Calculated properties

- quartz (O2Si) [P3221, #154], Fe at an interstitial site, charge +2, spin 2, about C1 symmetry, nucleus: O with 2 Si at 1.65 to 1.68 Å and 1 Fe at 2.21 Å, 2.21 Å from the atom with the most spin: PBEsol on HSE06 geometries Fermi contact hyperfine coupling a_iso of ¹⁷O -10.5 MHz, electron–nuclear dipolar coupling constant T for ¹⁷O (A∥ = A_iso + 2T) -2.01 MHz, ¹⁷O CQ 4.74 MHz, N↑ − N↓ in the atom's Voronoi cell 0.051 electrons
- H⁻ production by DEA to gas-phase ZrH3(SH) with ZrH2(SH) as the neutral fragment: B2GP-PLYP-D3(BJ)//ωB97X-D3(BJ) (remark: not checked against measurements) thermodynamic energy threshold E_thr at 0 K 2.47 eV
- reaction CH2C* → CH2* + C* on Mo/Si-terminated tetragonal MoSi2(110): harmonic transition-state theory on optB88-vdW//rev-vdW-DF2 (remark: the same calculation in rev-vdW-DF2 missed its lab check on barriers) 200 °C forward rate constant, log10(k/s⁻¹) -6.3, 300 °C forward rate constant, log10(k/s⁻¹) -3.0, 400 °C forward rate constant, log10(k/s⁻¹) -0.6, 300 °C reverse rate constant per site at unit coverages, log10(k/s⁻¹) 0.6
- aqueous-phase reaction of HF with SiH2F-SiH3 (Si cluster model) that breaks the Si-Si bond, 3 extra explicit H2O, [etchant] = 1 M, associative pathway: ωB97M-V/SMD//B3LYP-D4 (remark: this method missed its lab check; the change with temperature is unreliable) Δ‡G at 80 °C (greatest increase from the reactants or any preceding local minimum) 92.0 kJ/mol, log10(k_Eyring/s⁻¹) per bond at 80 °C with 1 mol/L etchant -0.7
- Σ5 (001) twist grain boundary in bcc Nb: r2SCAN + Landauer transport (remark: this method missed its lab check) RA product 0.690 fΩ m², mean electron reflectance 57.1 %, specific Landauer conductance (per unit area) 0.8278 ×10¹⁵ S/m²
- bare Ru(0001) slab, O atom (in Cl3MoO; bonded to Mo, and to Ru of the surface) of the adsorbed product of the step MoOCl4 → MoOCl3* + Cl*, 0.99 nm⁻² coverage: PBEsol ΔSCF on r2SCAN+rVV10 geometries (remark: not checked against measurements; the product may have lower forms) O 1s XPS chemical shift referenced to O bonded to Mo in the free MoOCl4 molecule after addition of the adsorbate-free surface's work function -3.78 eV
- RuO4/fluorinated m-HfO2(-111) (18.3 F nm⁻²), intact molecule, surface coverage 0.76 nm^-2: r2SCAN+rVV10 (remark: the surface is metastable, as it has a lower form; a bond of the surface opens) d_min(O_ads-Hf_surf) 2.33 Å, largest Δr(Ru–O) upon adsorption 0.036 Å
- Mo(110) (clean surface), reaction Mo(PhEt)2 → C16H19Mo* + H* (by C-H scission; Mo(PhEt)2 = bis(ethylbenzene)molybdenum) at a full inhibitor layer of butylphosphonic acid (bound by BuPO3H2 → PC4H10O3* + ½ H2; 5.9 per nm²), A = 1.54 nm² per cell: r2SCAN+rVV10 (remark: not checked against measurements; from a constrained structure, not a true saddle; the inhibitors move aside, over an unknown barrier) apparent barrier (transition state vs. separated reactants) 10.49 eV, Ea from the adsorbed state 11.01 eV, change in transition-state energy due to the inhibitor (inhibited − uninhibited, most favorable site on each) 14.02 eV